Simulation summary

1. (100)-oriented alpha-YC₂ surface, thickness t = 3.6 Å: GGA-PBEsol specific surface energy 1.2 J/m^2
2. PdSe2 (Pa-3), (100) surface, 12.4 Å film: MACE-MPA-0 (machine-learned potential) specific surface energy 0.2 J/m^2
3. (111)-oriented cubic ordered Mg₀.₇₅Cd₀.₂₅ surface (Pm3̄m, #221), thickness t = 12.7 Å: GGA-PBEsol specific surface energy 0.6 J/m^2
4. (110)-oriented cubic Cs₂SiF₆ surface (Fm3̄m, #225), thickness t = 6.3 Å: vdW-DF2 specific surface energy 0.3 J/m^2
5. (110)-oriented cubic TiPtSi surface (F4̄3m, #216), thickness t = 10.4 Å: GGA-PBE specific surface energy 2.1 J/m^2
6. (010)-oriented monoclinic ordered AlAs₀.₇₅Sb₀.₂₅ surface (Cm, #8), thickness t = 10.3 Å: DFT-LDA (remark: doubtful: it includes the strain energy of another functional's geometry) specific surface energy 0.8 J/m^2
7. (112̄0)-oriented rhombohedral AgInTe₂ surface (R3m, #160), thickness t = 6.9 Å: GGA-PBEsol specific surface energy 0.3 J/m^2
8. (001)-oriented CrB-type SrSi surface (Cmcm, #63), thickness t = 10.1 Å: GGA-PBEsol (remark: doubtful: it includes the strain energy of another functional's geometry) specific surface energy 0.8 J/m^2
9. (101̄1)-oriented ε-In₂S₃ surface, thickness t = 8.2 Å: SevenNet-l3i5+D3(BJ) (machine-learned potential) specific surface energy 0.2 J/m^2
10. TiTaSi4 (P2/c), (001) surface, 4.1 Å film: PET-OMAD-S (machine-learned potential) specific surface energy 2.5 J/m^2
11. (112̄0)-oriented rhombohedral PbCdSTe surface (R3m, #160), thickness t = 8.5 Å: PET-MAD-S 1.6 (machine-learned potential) specific surface energy 0.2 J/m^2
12. (001)-oriented monoclinic ZnSnO₃ surface (C2/m, #12), thickness t = 15.3 Å: GGA-PBE specific surface energy 0.8 J/m^2
13. BaZnAsF (P4/nmm), (100) surface, 6.3 Å film: SevenNet-l3i5 (machine-learned potential) specific surface energy 0.5 J/m^2
14. (110)-oriented orthorhombic HfTiN surface (Pmn2₁, #31), thickness t = 8.0 Å: GGA-PBEsol specific surface energy 2.7 J/m^2
15. (110)-oriented chalcopyrite GaP₀.₅As₀.₅ surface (I4̄2d, #122), thickness t = 5.9 Å: PBE+D3 (remark: doubtful: it includes the strain energy of another functional's geometry) specific surface energy 0.9 J/m^2
16. (110)-oriented tetragonal Co₃Ni surface (P4/mmm, #123), thickness t = 6.9 Å: MEAM (force field) specific surface energy 2.0 J/m^2
17. (112̄0)-oriented hexagonal Sb₂InP₃ surface (P6̄m2, #187), thickness t = 9.2 Å: PBE+D3(BJ) (remark: doubtful: it includes the strain energy of another functional's geometry) specific surface energy 0.4 J/m^2
18. (010)-oriented monoclinic SiGe₂N₄ surface (P2₁/m, #11), thickness t = 7.6 Å: GGA-PBEsol specific surface energy 2.4 J/m^2
19. (112̄0)-oriented rhombohedral ordered PbS₀.₅Se₀.₅ surface (R3̄m, #166), thickness t = 4.3 Å: DFT-LDA (remark: doubtful: it includes the strain energy of another functional's geometry) specific surface energy 0.4 J/m^2
20. α-NiS (P63/mmc), (10-10) surface, 9.0 Å film: SevenNet-0 (machine-learned potential) specific surface energy 0.1 J/m^2
21. (110)-oriented monoclinic CoGe surface (C2/m, #12), thickness t = 10.6 Å: SevenNet-l3i5 (machine-learned potential) specific surface energy 1.3 J/m^2
22. (112̄0)-oriented trigonal RuCoNi surface (P3m1, #156), thickness t = 6.4 Å: r2SCAN meta-GGA (remark: doubtful: it includes the strain energy of another functional's geometry) specific surface energy 2.4 J/m^2
23. (010)-oriented monoclinic ordered Zr₀.₅Ti₀.₅Si surface (P2₁/m, #11), thickness t = 7.4 Å: r2SCAN meta-GGA (remark: doubtful: it includes the strain energy of another functional's geometry) specific surface energy 1.9 J/m^2
24. (112̄0)-oriented 2H-BaMnO₃ surface (P6₃/mmc, #194), thickness t = 5.8 Å: MACE-MPA-0 (machine-learned potential) (remark: not the ground state) specific surface energy 0.8 J/m^2
25. (110)-oriented cubic NbNiSi surface (F4̄3m, #216), thickness t = 10.0 Å: GGA-PBEsol (remark: doubtful: it includes the strain energy of another functional's geometry) specific surface energy 2.1 J/m^2
26. CaZn2As2 (P-3m1), (10-11) surface, 6.4 Å film: PW91 (remark: doubtful: it includes the strain energy of another functional's geometry) specific surface energy 0.8 J/m^2
27. (110)-oriented tetragonal Pd₂BC₂ surface (I4/mmm, #139), thickness t = 6.1 Å: PET-OMat-S (machine-learned potential) specific surface energy 0.8 J/m^2
28. SnSi2 (I4/mmm), (110) surface, 9.4 Å film: vdW-DF-cx specific surface energy 0.8 J/m^2
29. rhombohedral Bi (R-3m), (0001) surface, 11.5 Å film: DFT-LDA specific surface energy 0.4 J/m^2 [experiment: Bi (phase not stated): mean surface energy = 0.5 J/m² (513 K)]
30. TaB (Cmcm), (001) surface, 9.4 Å film: GGA-PBEsol specific surface energy 3.8 J/m^2
31. (112̄0)-oriented rhombohedral ordered PbSe₀.₅Te₀.₅ surface (R3̄m, #166), thickness t = 4.4 Å: GGA-PBE (remark: doubtful: it includes the strain energy of another functional's geometry) specific surface energy 0.2 J/m^2
32. (100)-oriented orthorhombic Sn₃Se₂Te surface (Immm, #71), thickness t = 8.7 Å: PET-OMAD-S (machine-learned potential) specific surface energy 0.3 J/m^2